{"compound": "Ga2AlBi3", "space_group": "P-3m1", "method": "PET-OMAD-S (machine-learned potential)", "remark": "without LO-TO splitting", "highest zone-center phonon frequency [cm⁻¹]": 166}